First-principles data

Compound, Space group, Theory, Remark, Net moment [μB/atom]
Fe2As, P4/nmm, vdW-DF2, in its own antiferromagnetic order, 0.0